compound & space group & method & formation energy [eV/atom] \\
\hline
L11 PtCu & - & MS2 & -0.2 \\
monoclinic CdBiS₂Br & No. 12 & PET-OMAD-S (machine-learned potential) & -0.6 \\
cubic Ba₂CaMoO₆ (barium calcium molybdenum oxide) & No. 225 & DFT-PBEsol & -2.8 \\
rhombohedral ordered Sc₀.₆In₀.₄N & No. 166 & PET-OMAD-S+D3(BJ) (machine-learned potential) & -1.3 \\